amorphous InGaZnO4, O atom (neighbours Zn at 2.02 Å (which has 4 O), In at 2.11 Å (5 O), In at 2.12 Å (5 O), In at 2.27 Å (5 O); 2.54 Å from the defect) at an O vacancy (charge +2; the missing O was bonded to 3 In; nearest metals In at 2.1 Å, In at 2.2 Å, In at 2.2 Å, Zn at 3.0 Å and In at 3.2 Å), 1 eV broadening, energy scale calibrated to ZnO's measured peak
functional: r2SCAN with half a core hole
remark: such values missed their lab check; a learned potential made the glass
O K-edge onset energy (σ = 0.25 Mb): 531.16 eV
centre of gravity of the oxygen K-edge X-ray absorption spectrum over 528–548 eV: 538.40 eV
1st peak energy in O K-XANES (of 3 peaks): 533.5 eV
O K-edge XAS peak position (peak 2 of 3): 536.8 eV
O K-edge XANES peak position (peak 3 of 3): 542.3 eV